We ran RPA@r2SCAN on Ir3PtB8 [Fmm2] and found that its IrB2–PtB2 mixing energy (Pmmn endmembers as reference) is 4.998 meV/atom.
When orthorhombic IrPtB4 [Pmm2, No. 25] is calculated with PET-OMAD-S (machine-learned potential), the IrB2–PtB2 mixing energy (Pmmn endmembers as reference) is 11.32 meV/atom.